DFT results

* InAlAsSb [Pmm2]: DFT (PBEsol) mean atomic volume 28.5 Å^3/atom
* GaAlO3 [Pmn21], -1% biaxial strain in the (001) plane: DFT (PBEsol) mean atomic volume 13.9 Å^3/atom
* Fe3NaF10 [I-42m]: PBE+U mean atomic volume 10.7 Å^3/atom
* Ti2Ba3O7 [Fmm2], +2% biaxial strain in the (001) plane: rigid-ion Morse (force field) (remark: doubtful) mean atomic volume 14.7 Å^3/atom